Task: estimate the DFT-r2SCAN result for InZn8Mg3 (P3m1, trigonal).
Answer: formation energy -0.10 eV per atom

Task: estimate the DFT-r2SCAN result for AgPt2Mo (P4/mmm, tetragonal).
Answer: formation energy -0.24 eV per atom

Task: estimate the r²SCAN+rVV10 result for Au3Rb8Br4Cl (R-3m, rhombohedral).
Answer: formation energy -1.32 eV per atom

Q: What does r²SCAN+rVV10 give for C24H32N8O6S2 (P-1, triclinic)?
A: The formation energy is -0.18 eV per atom.

Q: What does r²SCAN+rVV10 give for PaRbF6 (Cmme, orthorhombic)?
A: The formation energy is -3.79 eV per atom.

Q: What does r²SCAN+U+rVV10 give for CoRb2I5 (I4mm, tetragonal)?
A: The formation energy is -0.89 eV per atom.

Q: What does r²SCAN+rVV10 give for Bi3OSe3 (P63/m, hexagonal)?
A: The formation energy is -0.54 eV per atom.

Q: What does r²SCAN+U give for RhMnCuO6 (C2/c, monoclinic)?
A: The formation energy is -1.00 eV per atom.

Q: What does DFT-r2SCAN give for Zr2Ti3Cu2 (R3m)?
A: The formation energy is -0.03 eV per atom.

Q: What does DFT-r2SCAN give for PdLa2Si2 (C2/m, monoclinic)?
A: The formation energy is -0.92 eV per atom.

Q: What does r²SCAN+rVV10 give for AlBa3As3 (Pnma, orthorhombic)?
A: The formation energy is -1.25 eV per atom.

Task: estimate the r²SCAN+U result for CrSrNaO4 (P21/m, monoclinic).
Answer: formation energy -2.37 eV per atom